According to PBE, C₂InTa (space group P6₃mc) has a mean electron mass of 0.53 m_e.

At the PBE level, KO₆ScTi₂ (space group Pmm2) (remark: doubtful) shows a mean electron mass of 1.38 m_e.

According to PBE, Mo₃Te₈W (space group Imm2) (remark: doubtful) has a mean electron mass of 0.51 m_e.

According to MS2, zinc-blende GeSi (space group F-43m) has a mean electron mass of 0.27 m_e.

At the PBE level, Pb2MgSe2Te (space group P-3m1) (+2.4% uniaxial strain along [0001]) shows a mean electron mass of 0.22 m_e.

At the PBEsol level, CuILi₂S₃Te (space group Cm) (-1% biaxial strain in the (010) plane) shows a mean electron mass of 0.35 m_e.

According to PBE+D3(BJ), AgCl₆Cs₂Ga (space group P-3m1) (+1.6% uniaxial strain along [0001]) has a mean electron mass of 0.70 m_e.

According to r2SCAN, Ba2TiSnO6 (space group P4/mmm) (+3% uniaxial strain along [110]) (remark: doubtful) has a mean electron mass of 0.75 m_e.

According to optB88-vdW, CInNbS (space group R3m) has a mean electron mass of 0.92 m_e.

At the mBJ level, CdS₂Zn (space group P3m1) shows a mean electron mass of 0.27 m_e.

At the r2SCAN+rVV10 level, In₂N₅Sc₂Y (space group Cm) (-1% biaxial strain in the (001) plane) shows a mean electron mass of 0.46 m_e.

According to GLLB-SC, CdGe₂I₆ (space group P-3m1) (+1% biaxial strain in the (0001) plane) has a mean electron mass of 0.69 m_e.

According to PBEsol, AgH₈Li₃N₄ (space group I-4) (-1.5% biaxial strain in the (001) plane) has a mean electron mass of 0.52 m_e.

According to WC, cubic RbPbBr3 (space group Pm-3m) (at 2 GPa) has a mean electron mass of 0.18 m_e.

According to revTPSS, Al₂BaHfO₆ (space group P4/mmm) (at 5 GPa) has a mean electron mass of 0.51 m_e.

According to r2SCAN+D3(BJ), Al₄SSe₃ (space group P3m1) (+2.4% biaxial strain in the (0001) plane) has a mean electron mass of 0.46 m_e.

At the PBE level, Li₂NbO₆Ta (space group R-3) shows a mean electron mass of 0.60 m_e.

At the GLLB-SC level, GaInSe₂ (space group P3m1) (-0.75% biaxial strain in the (0001) plane) shows a mean electron mass of 0.14 m_e.

At the rev-vdW-DF2 level, LuZn3PAs2 (space group P-6m2) shows a mean electron mass of 0.07 m_e.

According to LDA, K₃PS₂Se₂ (space group Fmm2) has a mean electron mass of 0.67 m_e.

At the r2SCAN+D3(BJ) level, IIn (space group Cmcm) (+0.8% uniaxial strain along [010]) shows a mean electron mass of 0.25 m_e.

At the GLLB-SC level, orthorhombic BaO₃Ti (+0.75% biaxial strain in the (010) plane) shows a mean electron mass of 0.91 m_e. As measured, BaO3Ti (P4mm) has an electron mass of 6.5 m_e (n-type).

According to WC, SSeZn₂ (space group P-4m2) (+1.5% biaxial strain in the (110) plane) has a mean electron mass of 0.11 m_e.

According to r2SCAN, AlO₃Y (space group I4/mcm) has a mean electron mass of 0.63 m_e.

At the PBE level, Sc3Al2BN6 (space group P3m1) (remark: doubtful) shows a mean electron mass of 0.74 m_e.

At the r2SCAN level, β-Mn2V2O7 (space group C2/m) (+3% uniaxial strain along [100]) (remark: doubtful) shows a mean electron mass of 1.47 m_e.

According to PBEsol, Y2In3Al2N7 (space group R3m) (remark: doubtful) has a mean electron mass of 0.39 m_e.

According to r2SCAN, BaO₆PbSrZr (space group Pmm2) has a mean electron mass of 0.32 m_e.

At the vdW-DF level, B₂Te₃ (space group R-3c) shows a mean electron mass of 0.31 m_e.

At the r2SCAN level, O₆SbSn₂V (space group Amm2) shows a mean electron mass of 0.71 m_e.

According to PBE, O₆PbSn₂Sr (space group Fm-3m) has a mean electron mass of 0.20 m_e.

At the PBE+D4 level, Al₃GaIn₂N₆ (space group Cm) (-3.6% biaxial strain in the (001) plane, other dimensions held) shows a mean electron mass of 0.23 m_e.